DFT results

When Nb₂TaMo in Fm3̄m, #225 is calculated with DFT (r2SCAN), the volume is 17 Å^3/atom.